[r2SCAN+rVV10] a single W adatom on Ta(110) under 3% of biaxial compression: nearest-neighbor Ta distance at the lowest-energy site = 2.49 Å, adsorption height at the most stable site, measured from the clean surface's topmost atom = 1.70 Å, net atomic charge from Bader analysis at the most stable site = -0.63 e, unsigned Hirshfeld spin moment of the adatom in its ground-state adsorption site = 0.00 μB